First-principles data

formula, system, functional, remark, result
W5 cluster adsorbed on graphene, "most stable cluster geometry obtained, surface reaction not included", r2SCAN+rVV10, this method missed its lab check, binding energy per atom against isolated adatoms (positive if bound) 3.75 eV; energy to detach one atom as an isolated adatom 5.10 eV; energy per atom relative to the bulk metal 4.01 eV; binding energy per atom against free atoms (positive if bound) 4.34 eV; energy to split into adsorbed clusters of 3 and 2 atoms 6.71 eV
a-In-Zn-O (cation ratio In:Zn = 2:1), "O atom (bonded to 3 In and 1 Zn; 3.21 Å from the defect) at an O vacancy holding two H (charge 0; as two H on metals; the missing O was bonded to 4 In; nearest metals In at 2.1 Å, In at 2.3 Å, In at 2.4 Å, In at 2.8 Å and Zn at 3.7 Å)", HSE06 on r2SCAN geometries, "such values missed their lab check; a learned potential made the glass; the sign means little, as η is near 1", quadrupole coupling C_Q of ¹⁷O 1.63 MHz
a single Zn adatom on Co(0001), unreacted with the surface, r2SCAN+rVV10, this method missed its lab check, binding energy against the free atom (positive if bound) 1.76 eV
gas-phase adduct of MoO(CH3O)2Cl2 with CH3OH preceding protonolysis to MoO(CH3O)3Cl and HCl, calculated as a singlet, ωB97X-D3(BJ), -, entropy at 298 K and 1 bar relative to the separated reactants -158.1 J/(mol K); total Hirshfeld charge on the first reactant's atoms -0.12 e
aqueous oxidation of the Si-H bond of SiH2(NH2)-H (a cluster model of hydrogen-rich nitride or polysilazane) by peracetic acid, "1 M etchant, +3 explicit H2O, multi-step oxidation", DLPNO-CCSD(T)/CBS//B3LYP-D4 plus ωB97M-V/SMD solvation, "this method missed its lab check; the change with temperature is unreliable; probably overstates the barrier, as another protonated group would leave first", "log10 of the Eyring rate per bond in s⁻¹ (80 °C, 1 mol/L of etchant) 4.1"
self-diffusion of gold along the Σ5 (210)[001] symmetric tilt boundary in fcc gold, -, r2SCAN meta-GGA, this method missed its lab check, migration barrier of the Au vacancy (along [001]) 0.30 eV; migration barrier of the Au vacancy (along [1-20]) 0.30 eV
sapphire (aluminum oxide), "hafnium-vacancy pair (Hf_Al–V_O), lowest-energy configuration for each charge state", r2SCAN meta-GGA, the supercell may bias an open shell's anisotropy; not checked against measurements, "slope of the formation energy with tensile biaxial strain in the (001) plane (charge 0) -198 meV/%; slope of the formation energy with tensile strain under uniaxial stress along [100] (charge 0, minimum over orientations) -88 meV/%; slope of the formation energy with tensile strain under uniaxial stress along [100] (charge 0, maximum over orientations) -34 meV/%"
the reaction HCOOH* → CHOH* + O* on Mo(110) precovered with 1.8 CH2CHCHCH2 per nm², 1.12 nm² cell, RPBE//rev-vdW-DF2, "the layer has a lower arrangement that the search missed; the barrier may be too high, as the path starts above the reactants' lowest state", "activation barrier from the adsorbed reactant 0.26 eV; reverse activation barrier from the separately adsorbed products 1.55 eV; energy of the transition state less that on the clean surface, both relative to the gas 0.01 eV"